Calculated properties

DFT-r2SCAN run on ReK₄O₅ (I4) finished: electron density-of-states effective mass = 11 m_e, effective conduction band density of states (300 K) = 9.7e+20 cm^-3, energy separation to the next conduction band of the same spin = 0.00 eV, opposite-spin CB edge relative to the overall CB minimum = 0.23 eV, m_h* = 18 m_e, density of states effective mass of holes = 7.8 m_e
DFT-HSE06 run on TaNi3S4 (P-43m) finished: computed smallest valence-to-conduction band separation at the same k-point = 1.78 eV
r2SCAN+U run on Bi2MnInO6 (P1) finished: average Bader volume of Bi = 18.9 Å3, average Bader volume of Mn = 8.3 Å3, average Bader volume of In = 11.7 Å3, average Bader volume of O = 13.1 Å3
r2SCAN shifted to the HSE06 gap run on Na₂PdS₂O₈ (P1̄) finished: optical absorption edge at 1 μm⁻¹ (direct transitions only) = 4.00 eV, computed excess of the optical onset over the energy gap = 0.21 eV, optical absorption edge at 10 μm⁻¹ (direct transitions only) = 4.10 eV, absorption coefficient at 589 nm from direct transitions = 0.00 per μm, photovoltaic efficiency limit of a 0.5 μm film from direct optical transitions = 0.1 %